Simulation summary

Pb4CdS5 (I4/m); PET-MAD-S 1.6 (machine-learned potential); formation energy from the elements: -0.70 eV/atom
GaSn$_{2}$Sb (I$\bar{4}$2d), (110) surface plane, thickness t = 4.5 Å; HSE (remark: doubtful: it includes the strain energy of another functional's geometry); γ$_{surf}$: 0.56 J/m²